{"formula": "Li2Al2SeS3", "sg": "No. 5", "xc": "DFT (PBEsol)", "directional harmonic mean hole mass ⟨1/m_h*⟩⁻¹ [mₑ]": 0.692, "mixing enthalpy with respect to I-42d LiAlS2 and I-42d LiAlSe2 [meV atom⁻¹]": 3.089}
{"formula": "Y3LuS3O4", "sg": "No. 38", "xc": "r2SCAN meta-GGA", "directional harmonic mean hole mass ⟨1/m_h*⟩⁻¹ [mₑ]": 0.875, "mixing enthalpy with respect to Amm2 Y4S3O4 and Amm2 Lu4S3O4 [meV atom⁻¹]": -2.820}
{"formula": "Ga2S3 (gallium sesquisulfide)", "sg": "No. 36", "xc": "r²SCAN+D3(BJ)", "directional harmonic mean hole mass ⟨1/m_h*⟩⁻¹ [mₑ]": 0.810}
{"formula": "YBiO2I2", "sg": "No. 99", "xc": "r²SCAN+D3(BJ)", "directional harmonic mean hole mass ⟨1/m_h*⟩⁻¹ [mₑ]": 0.648}
{"formula": "Y2InGaAl3N7", "sg": "Cm", "xc": "r2SCAN meta-GGA", "remark": "doubtful", "directional harmonic mean hole mass ⟨1/m_h*⟩⁻¹ [mₑ]": 4.878}
{"formula": "La2GeI2", "sg": "P-3m1", "case": "sheet, 2 layers", "xc": "r²SCAN+rVV10", "remark": "doubtful", "directional harmonic mean hole mass ⟨1/m_h*⟩⁻¹ [mₑ]": 0.411}
{"formula": "CaSnP2O8", "sg": "No. 12", "xc": "AK13", "remark": "doubtful", "directional harmonic mean hole mass ⟨1/m_h*⟩⁻¹ [mₑ]": 2.429}
{"formula": "La2SeS3", "sg": "No. 44", "xc": "N12", "directional harmonic mean hole mass ⟨1/m_h*⟩⁻¹ [mₑ]": 0.755, "mixing enthalpy with respect to Immm LaSe2 and Immm LaS2 [meV atom⁻¹]": -20.49}
{"formula": "AlGa3Ge2O10", "sg": "Cm", "xc": "r2SCAN meta-GGA", "remark": "doubtful", "directional harmonic mean hole mass ⟨1/m_h*⟩⁻¹ [mₑ]": 1.719}
{"formula": "Te4Bi3AsCl4", "sg": "No. 8", "xc": "r²SCAN+D3(BJ)", "directional harmonic mean hole mass ⟨1/m_h*⟩⁻¹ [mₑ]": 0.734, "mixing enthalpy with respect to P63mc TeAsCl and P63mc TeBiCl [meV atom⁻¹]": 6.630}
{"formula": "Cd8O2SeS5", "sg": "Pm", "xc": "r2SCAN meta-GGA", "directional harmonic mean hole mass ⟨1/m_h*⟩⁻¹ [mₑ]": 0.395, "mixing enthalpy with respect to Pmn21 Cd4OS3 and Pmn21 Cd4OSe3 [meV atom⁻¹]": 0.132}
{"formula": "Sr4CaO5", "sg": "No. 87", "xc": "r²SCAN-L", "directional harmonic mean hole mass ⟨1/m_h*⟩⁻¹ [mₑ]": 0.910}
{"formula": "Cs2SnPbSe6", "sg": "No. 1", "xc": "r2SCAN meta-GGA", "directional harmonic mean hole mass ⟨1/m_h*⟩⁻¹ [mₑ]": 1.850}
{"formula": "GaB4As2P2Sb", "sg": "No. 1", "xc": "DFT (PBEsol)", "directional harmonic mean hole mass ⟨1/m_h*⟩⁻¹ [mₑ]": 0.253, "mixing enthalpy with respect to I-4 GaB4P4Sb and I-4 GaB4As4Sb [meV atom⁻¹]": 2.516}
{"formula": "HfTeSe4", "sg": "No. 12", "case": "two-dimensional (2D) nanosheet, 1L", "xc": "r²SCAN+D3(BJ)", "directional harmonic mean hole mass ⟨1/m_h*⟩⁻¹ [mₑ]": 0.277}
{"formula": "TaOsSb", "sg": "F-43m", "xc": "DFT (PBEsol)", "directional harmonic mean hole mass ⟨1/m_h*⟩⁻¹ [mₑ]": 0.540, "G_Hill [GPa]": 79.70, "polycrystalline Young's modulus (Hill) [GPa]": 211.8, "C11 [GPa]": 306.5, "C12 [GPa]": 155.5}
{"formula": "BaSb2Ga2O7", "sg": "No. 155", "xc": "DFT-LDA", "remark": "doubtful", "directional harmonic mean hole mass ⟨1/m_h*⟩⁻¹ [mₑ]": 1.404}
{"formula": "Ga2Al3PAs4", "sg": "No. 44", "xc": "DFT (PBEsol)", "directional harmonic mean hole mass ⟨1/m_h*⟩⁻¹ [mₑ]": 0.210, "G_Hill [GPa]": 42.27, "polycrystalline Young's modulus (Hill) [GPa]": 106.5, "Voigt-Reuss-Hill Poisson ratio ν_VRH": 0.260, "empirical-model Hv [GPa]": 6.383}
{"formula": "MgHgTe2", "sg": "No. 122", "xc": "N12", "directional harmonic mean hole mass ⟨1/m_h*⟩⁻¹ [mₑ]": 0.206, "G_Hill [GPa]": 13.30, "polycrystalline Young's modulus (Hill) [GPa]": 35.54, "C11 [GPa]": 46.45, "C12 [GPa]": 30.54}
{"formula": "Ag2AuVSe4", "sg": "No. 111", "xc": "AM05+U", "directional harmonic mean hole mass ⟨1/m_h*⟩⁻¹ [mₑ]": 0.512}
{"formula": "Ga3B5In4P8As4", "sg": "C2", "xc": "r2SCAN meta-GGA", "remark": "doubtful", "directional harmonic mean hole mass ⟨1/m_h*⟩⁻¹ [mₑ]": 0.441}
{"formula": "Cs3RbSe12", "sg": "No. 1", "xc": "r2SCAN meta-GGA", "directional harmonic mean hole mass ⟨1/m_h*⟩⁻¹ [mₑ]": 2.460, "mixing enthalpy with respect to P-1 CsSe3 and P-1 RbSe3 [meV atom⁻¹]": 0.895}
{"formula": "InSiTe3", "sg": "No. 162", "xc": "GAM", "directional harmonic mean hole mass ⟨1/m_h*⟩⁻¹ [mₑ]": 0.423}
{"formula": "InBiS", "sg": "C2/m", "case": "sheet, 1 layer", "xc": "optB88-vdW", "directional harmonic mean hole mass ⟨1/m_h*⟩⁻¹ [mₑ]": 0.157}